| formula | space group | case | method | remark | result |
|---|---|---|---|---|---|
| Au vacancy on Au-terminated fluorite AuAl2(100) | - | unreconstructed surface, lowest-energy termination | r2SCAN + transition-state theory with r2SCAN vibrations | this method missed its lab check on pure metals' adatoms; its lowest form is 2 × Au vacancy plus Au on Al's site plus Al adatom; a lower path may exist; this ideal face wouldn't be stable in equilibrium | common logarithm of the diffusion coefficient of the individual defect in cm²/s at 300 °C -10.8; common logarithm of the surface mass-transport product δD (cm³/s) in stoichiometric material at 100 °C -21.6; common logarithm of the surface mass-transport product δD (cm³/s) in stoichiometric material at 300 °C -16.9; common logarithm of the surface mass-transport product δD (cm³/s) in stoichiometric material at 400 °C -15.6 |
| monoclinic IGZO (InGaZnO₄) | P2/m, monoclinic | Si_Ga–Zn_Ga, Ga and Zn ordered in rows, charge +1, spin 1/2, about C1 symmetry, nucleus: Zn with 5 O at 1.95 to 2.17 Å, part of the defect, 2.15 Å from the atom with the most spin | PBEsol on HSE06 geometries | - | net unpaired spin inside the atomic Voronoi polyhedron 0.008 electrons |
| amorphous Ga-Zn oxide (Ga:Zn = 2:1) | - | Ga atom (neighbours O at 1.86, 1.86, 1.89 and 1.99 Å; nearest metal Ga at 3.05 Å; 3.23 Å from the defect) at an O vacancy (charge +1; the missing O was bonded to 3 Ga; nearest metals Ga at 1.6 Å, Ga at 1.9 Å, Ga at 2.1 Å, Zn at 3.2 Å and Ga at 3.2 Å) | r2SCAN meta-GGA | a learned potential made the glass; this form is never the stable one in HSE06 | spin-up minus spin-down s-electron count in the atomic PAW sphere 0.003 electrons; on-site p spin magnetisation within the PAW radius 0.003 electrons; d spin density integrated over the atom's PAW sphere 0.001 electrons |
| post-reaction complex for the gas-phase silyl transfer Al(CH₃)₂Cl + SiHCl₃ → Al(SiCl₃)(CH₃)₂ + HCl | - | singlet state | PBE0-D3(BJ)//ωB97X-D3(BJ) | not checked against measurements | 298 K enthalpy referenced to the isolated reactants 96.7 kJ/mol |
| the reaction Al(acac)(CH3)* → Al(CH3)* + acac* on Al/Ir-terminated IrAl(110) | - | acac: acetylacetonate | optB88-vdW//rev-vdW-DF2 | this method puts whole depositions too far uphill | ΔE_rxn (species adsorbed separately) 0.92 eV |
| decomposition of N₂* to 2 N* on Si-terminated TaSi₂(10-12) | - | - | harmonic transition-state theory on rev-vdW-DF2 | this method missed its lab check on barriers; the surface itself rearranges | log10 of the reverse rate constant in s⁻¹ at 300 °C, per site at unit coverages -15.9 |
| P in place of Ni at the NiAl(110) / 3C-SiC(111) (Si-terminated) coincidence interface | - | interfacial solute density of one atom per 1.16 nm², 10:14 surface cells in coincidence at 10.9°, SiC side strained by 1.4% and -0.6% | r2SCAN meta-GGA | this method missed its lab check; an idealized interface, with no sites tried inside the SiC; includes a transfer of charge that parted faces wouldn't have | Rice-Wang strengthening energy per solute atom (positive = strengthening, negative = embrittling), solute remaining on the SiC surface -1.72 eV; change in interfacial work of separation ΔW_sep per area, solute on the SiC side after fracture -0.24 J/m2 |
| wurtzite Al₀.₆₇Sc₀.₃₃N in which Be replaces 4.17% of the cations and O replaces 4.17% of the anions | - | cell and ions relaxed to zero stress, single Al₃₀Sc₁₆Be₂N₄₆O₂ SQS cell | r2SCAN+rVV10 | - | average Z*_Born(N) for directions perpendicular to c -2.74 e; average Born effective charge of N along the c axis -2.91 e; average Z*_Born(O) for directions perpendicular to c -2.26 e; average Born effective charge of O along the c axis -2.60 e |
| amorphous quaternary Al-Sn-Zn-O oxide, Al:Sn:Zn = 1:2:4 by atom count | - | - | DD-RSH-CAM (Thomas-Fermi range) | a learned potential made the glass; not checked against measurements; this method's gaps are too wide, to judge by measurements on In-Ga-Zn oxides; larger cells give narrower gaps | calculated electronic band gap, tail states included 4.56 eV |
| B-doped layered hexagonal GaN (4.17% of cation sites, layers held flat) | - | lattice-matched in plane to wurtzite (0001), biaxially strained by +2%, one SQS supercell (Ga₄₆B₂N₄₈) | GGA-PBEsol | not checked against measurements | relative energy with respect to the wurtzite film 438.8 meV per formula unit |
| hydroxyl-covered monoclinic HfO₂(-111) with OH densities of 2.3 nm⁻² (terminal) and 2.3 nm⁻² (bridging) | - | surface O atom (bonded to 3 Hf, and to Hf of the adsorbate; 1.4 Å below the adsorbate-free surface's top heavy atom) beside the adsorbed product of the step O-H* + HfBr4 → O-HfBr3* + HBr, surface concentration Γ = 0.76 nm⁻² | HSE06 ΔSCF on r2SCAN+rVV10 geometries | its lab check passed, but had no case like this; the product may have lower forms | BE(O 1s) relative to E_vac of the surface prior to adsorption (single-line experimental calibration) 535.17 eV; XPS chemical shift of O 1s from the substrate component -0.03 eV |
| SiO₂/Si₃N₄ (model 2) | - | O atom (bonded to 2 Si at 1.61 Å with an angle of 152°; 5.7 Å into the amorphous SiO2 from the interface) in a stack | HSE06 ΔSCF | atoms' shifts narrowly missed their lab check; one small model of the interface | O 1s BE shift (reference: mean peak position inside the amorphous SiO₂ film) -0.14 eV |
| gaseous Si(NH2)4 | - | name: tetraaminosilane | ωB97X-D3(BJ) | - | Hirshfeld partial charge on silicon 0.46 e; stockholder (Hirshfeld) charge on each amido group -0.11 e |
| cubic scandium trialuminide (Al₃Sc) | Pm-3m, cubic | In_Al defect | r2SCAN + defect scattering theory | not checked against measurements | dρ_0/dc (c → 0) 0.685 μΩ cm per at.% |
| TaC | Fm-3m | Ag on C's site | optB86b-vdW on r2SCAN geometries | not checked against measurements | heat of solution of silver (references: bulk Ag, diamond-phase carbon) 5.80 eV |
| zinc-blende InP | F-43m | Ge on P's site, in the growth that favours it most, with chemical potentials relative to the elements of 0 eV for Ge and -0.71 eV for P | r2SCAN+rVV10 with HSE06 band edges | not checked against measurements | E_form at the VBM (q = 0) 1.29 eV; E_form at the VBM (q = -1) 1.53 eV; ΔH_f (E_F = E_VBM + E_g/2) 0.82 eV |